Computed values

compound	case	method	remark	result
amorphous HfO2 surface bearing 6.7 OH groups per nm²	reaction [C8H17O3P]H* + HfCp(NMe2)3 → [C8H17O3P]Hf(C5H5)(NMe2)2* + HNMe2 (HfCp(NMe2)3 = (cyclopentadienyl)tris(dimethylamido)hafnium) at a full inhibitor layer of octylphosphonic acid (bound by OctPO3H2 + OH* → PC8H17O3* + H* + H2O; 5.0 per nm²), lateral cell area 1.19 nm², under 10 Pa of gas	transition-state theory on r2SCAN+rVV10	not checked against measurements; from a constrained structure, not a true saddle; one patch of a glass that a learned potential made; the final products' energy is unknown; the reference layer relaxed to a lower form; with estimated vibrations	log10(r_net / s⁻¹) per site at 150 °C, competing reactions neglected -89.8; log10(r_net / s⁻¹) per site at 250 °C, competing reactions neglected -74.0; log10(r_net / s⁻¹) per site at 350 °C, competing reactions neglected -63.3
clean Cu(111) surface	reaction [C4H7O2]* + Hf(NMe2)4 → NMe2* + [C4H7O2]Hf(NMe2)3* (Hf(NMe2)4 = tetrakis(dimethylamido)hafnium) at a full inhibitor layer of butanoic acid (bound by nPrCOOH → C4H7O2* + ½ H2; 6.1 per nm²), lateral cell area 1.48 nm², under 10 Pa of gas	transition-state theory on optB88-vdW//r2SCAN+rVV10	not checked against measurements; a surface atom is drawn up, over an unknown barrier; from a constrained structure, not a true saddle; the final products' energy is unknown; with estimated vibrations	log10(r_net / s⁻¹) per site at 150 °C, competing reactions neglected -39.4; log10(r_net / s⁻¹) per site at 250 °C, competing reactions neglected -32.9; log10(r_net / s⁻¹) per site at 350 °C, competing reactions neglected -28.5
clean Ru(0001) surface	reaction [C4H9S]* + Ta(NtBu)(NMe2)3 → NMe2* + [C4H9S]Ta(NtBu)(NMe2)2 (Ta(NtBu)(NMe2)3 = (tert-butylimido)tris(dimethylamido)tantalum) at a full inhibitor layer of butanethiol (bound by BuSH → C4H9S* + ½ H2; 5.7 per nm²), less one molecule per cell,, lateral cell area 1.57 nm², under 10 Pa of gas	transition-state theory on r2SCAN+rVV10	not checked against measurements; from a constrained structure, not a true saddle; the final products' energy is unknown; with estimated vibrations	log10(r_net / s⁻¹) per site at 150 °C, competing reactions neglected -55.2; log10(r_net / s⁻¹) per site at 250 °C, competing reactions neglected -45.9; log10(r_net / s⁻¹) per site at 350 °C, competing reactions neglected -39.6
Cl-covered α-cristobalite SiO2(101) (Cl coverage 4.9 nm⁻²)	reaction RuO4 → RuO4 (which only trades O with the surface, and is left with no bond to it), lateral cell area 1.63 nm², under 10 Pa of gas	transition-state theory on r2SCAN+rVV10	this method missed its lab check on sticking probabilities; a product has no bond to the surface, and might desorb; other bonds change too; with estimated vibrations	log10(r_net / s⁻¹) per site at 150 °C, competing reactions neglected -28.4; log10(r_net / s⁻¹) per site at 250 °C, competing reactions neglected -23.0; log10(r_net / s⁻¹) per site at 350 °C, competing reactions neglected -19.2; log10(r_net / s⁻¹) per site at 450 °C, competing reactions neglected -16.5
amorphous Si3N4 with 4.3 NH2 and 4.3 NH per nm²	reaction [C5H7O2]* + Ru(PhEt)(Et-chd) → [C5H7O2]Ru(PhEt)* + Et-chd (Ru(PhEt)(Et-chd) = (1-ethyl-1,4-cyclohexadiene)(ethylbenzene)ruthenium) at a full inhibitor layer of acetylacetone (enol) (bound by Hacac + NH2* → C5H7O2* + NH3; 3.4 per nm²), 1.16 nm² cell, gas at 10 Pa	transition-state theory on rev-vdW-DF2//r2SCAN+rVV10	not checked against measurements; crowded by its periodic images; from a constrained structure, not a true saddle; its edge-sharing tetrahedra may be unusually reactive; one patch of a glass that a learned potential made; the products lie above the transition state; the slab has a lower form; with estimated vibrations	log10(r_net / s⁻¹) per site at 150 °C, competing reactions neglected -22.2; log10(r_net / s⁻¹) per site at 250 °C, competing reactions neglected -17.1; log10(r_net / s⁻¹) per site at 350 °C, competing reactions neglected -13.7
TiN(100) (clean surface)	reaction [C4H11O3Si]* + Mo(CO)6 → [C4H11O3Si]Mo(CO)5* + CO at a full inhibitor layer of butyltrihydroxysilane (bound by Si(nBu)(OH)3 → SiC4H11O3* + ½ H2; 5.6 per nm²), less one molecule per cell,, lateral cell area 1.78 nm², under 10 Pa of gas	transition-state theory on r2SCAN+rVV10	not checked against measurements; a higher saddle may lie on the way; a structure isn't fully relaxed; from a constrained structure, not a true saddle; its electronic state is in doubt; the separated products may be too high; with estimated vibrations	log10(r_net / s⁻¹) per site at 150 °C, competing reactions neglected -28.2; log10(r_net / s⁻¹) per site at 250 °C, competing reactions neglected -23.2; log10(r_net / s⁻¹) per site at 350 °C, competing reactions neglected -19.7
amorphous Al2O3 bearing 7.2 fluorine atoms per square nanometer	reaction F* + MoCl5 → Cl* + MoFCl4, lateral cell area 1.11 nm², under 10 Pa of gas	transition-state theory on optB88-vdW//r2SCAN+rVV10	r2SCAN+rVV10 missed its lab check on sticking probabilities; includes a rearrangement of the surface; one patch of a glass that a learned potential made; other bonds change too; the adsorbed molecule has a nearly broken bond; the product can fall back, so it assumes a further step that takes 1 s; the slab has a lower form; with estimated vibrations	log10(r_net / s⁻¹) per site at 150 °C, competing reactions neglected -1.4; log10(r_net / s⁻¹) per site at 250 °C, competing reactions neglected -1.0; log10(r_net / s⁻¹) per site at 350 °C, competing reactions neglected -2.2; log10(r_net / s⁻¹) per site at 450 °C, competing reactions neglected -3.6
bare W(110)	reaction [C4H9S]* + Zr(NMe2)4 → NMe2* + [C4H9S]Zr(NMe2)3 (Zr(NMe2)4 = tetrakis(dimethylamido)zirconium) at a full inhibitor layer of butanethiol (bound by BuSH → C4H9S* + ½ H2; 6.1 per nm²), 1.48 nm² cell, gas at 10 Pa	transition-state theory on rev-vdW-DF2//r2SCAN+rVV10	not checked against measurements; an inhibitor lifts off the surface, over an unknown barrier; from a constrained structure, not a true saddle; the final products' energy is unknown; with estimated vibrations	log10(r_net / s⁻¹) per site at 150 °C, competing reactions neglected -98.5; log10(r_net / s⁻¹) per site at 250 °C, competing reactions neglected -81.1; log10(r_net / s⁻¹) per site at 350 °C, competing reactions neglected -69.2
bare c-TaN(100) (distorted)	reaction Ru(EtCp)2 → Ru(EtCp)* + EtCp* (Ru(EtCp)2 = bis(ethylcyclopentadienyl)ruthenium), lateral cell area 1.54 nm², under 10 Pa of gas	transition-state theory on rev-vdW-DF2//r2SCAN+rVV10	this method missed its lab check on sticking probabilities; a higher saddle may lie on the way; a structure isn't fully relaxed; its electronic state is in doubt; the ideal slab's distortion is peculiar to this cell; the saddle may be that of another motion	log10(r_net / s⁻¹) per site at 150 °C, competing reactions neglected -2.0; log10(r_net / s⁻¹) per site at 250 °C, competing reactions neglected -1.8; log10(r_net / s⁻¹) per site at 350 °C, competing reactions neglected -1.7; log10(r_net / s⁻¹) per site at 450 °C, competing reactions neglected -1.6
wurtzite CoO(0001) with 5.7 bridging OH per nm² (a model of cobalt's native oxide)	reaction Ru(EtCp)2 → C14H17Ru* + H* (by C-H scission, and then H2O leaves to the gas; Ru(EtCp)2 = bis(ethylcyclopentadienyl)ruthenium) at a full inhibitor layer of 3-hexyne (bound by hexyne + H* → C6H11*; 2.8 per nm²), 1.40 nm² cell, gas at 10 Pa	transition-state theory on HSE06-D3(BJ)//r2SCAN+rVV10	not checked against measurements; from a constrained structure, not a true saddle; the highest top is that of the by-product's leaving; the true top may be higher; with estimated vibrations	log10(r_net / s⁻¹) per site at 150 °C, competing reactions neglected -28.0; log10(r_net / s⁻¹) per site at 250 °C, competing reactions neglected -22.9; log10(r_net / s⁻¹) per site at 350 °C, competing reactions neglected -19.4